First-principles data

crystal & space group & system & theory & result \\
\hline
Li₄Ni₃Ti₅O₁₆ & P1 & - & r²SCAN+U+rVV10 & density 4.08 g/cc; E_hull (compound itself excluded from the hull) 37 meV per atom \\
Sc₂GaTe & Cmcm & - & r²SCAN+rVV10 & density 5.35 g/cc; E_hull (compound itself excluded from the hull) -2 meV per atom; cohesive energy per atom 4.53 eV atom⁻¹; DOS at the Fermi level 0.67 per eV per atom \\
AgZn2AlTe4 & I-42m & - & r2SCAN meta-GGA & density 5.44 g/cc; E_hull (compound itself excluded from the hull) 5 meV per atom; cohesive energy per atom 2.81 eV atom⁻¹ \\
La₂ZnNiO₆ & P2₁/c & - & r²SCAN+U & density 7.18 g/cc; E_hull (compound itself excluded from the hull) 2 meV per atom \\
GdMg2Cu9 & P63/mmc & - & r2SCAN meta-GGA & density 7.52 g/cc; E_hull (compound itself excluded from the hull) -12 meV per atom; cohesive energy per atom 3.70 eV atom⁻¹; DOS at the Fermi level 0.40 per eV per atom \\
Ba₂Pb(AsO₄)₂ & R-3m & - & DFT (PBEsol) & density 6.42 g/cc; E_hull (compound itself excluded from the hull) 9 meV per atom \\
La4CoIn & C2/m & - & DFT-LDA & density 7.43 g/cc; E_hull (compound itself excluded from the hull) 23 meV per atom; DOS at the Fermi level 0.91 per eV per atom \\
Heusler Ni2MnSn & Fm-3m & - & r2SCAN meta-GGA & density 8.85 g/cc; E_hull (compound itself excluded from the hull) 14 meV per atom; cohesive energy per atom 4.16 eV atom⁻¹; DOS at the Fermi level 0.50 per eV per atom \\
NaLi6Sn2 & Pnnm & - & r²SCAN+rVV10 & density 2.99 g/cc; E_hull (compound itself excluded from the hull) -1 meV per atom; cohesive energy per atom 2.36 eV atom⁻¹; DOS at the Fermi level 0.24 per eV per atom \\
CrCo4 & I4/m & - & r2SCAN meta-GGA & density 8.56 g/cc; E_hull (compound itself excluded from the hull) 164 meV per atom; cohesive energy per atom 4.32 eV atom⁻¹; DOS at the Fermi level 1.02 per eV per atom \\
MnIn₁₇Mo₃O₃₆ & P1 & - & r2SCAN meta-GGA & density 6.85 g/cc; E_hull (compound itself excluded from the hull) 37 meV per atom; cohesive energy per atom 4.75 eV atom⁻¹ \\
Mg₂HgZn₂Se₅ & I-4m2 & - & r²SCAN+rVV10 & density 5.13 g/cc; E_hull (compound itself excluded from the hull) 29 meV per atom; cohesive energy per atom 3.07 eV atom⁻¹ \\
La₁₂Ni₆Al & Im-3 & - & r2SCAN meta-GGA & density 6.44 g/cc; E_hull (compound itself excluded from the hull) 5 meV per atom; cohesive energy per atom 4.39 eV atom⁻¹; DOS at the Fermi level 0.95 per eV per atom \\
SrCaSi & Pnma & treated as non-magnetic & r2SCAN meta-GGA & density 2.85 g/cc; cohesive energy per atom 3.40 eV atom⁻¹ \\
CaCrP₂O₇ & P-1 & - & r²SCAN+U & density 3.37 g/cc; E_hull (compound itself excluded from the hull) 15 meV per atom \\
Hg4TeS3 & Pmn21 & - & r²SCAN+rVV10 & density 7.70 g/cc; E_hull (compound itself excluded from the hull) 46 meV per atom; cohesive energy per atom 2.01 eV atom⁻¹; DOS at the Fermi level 0.00 per eV per atom \\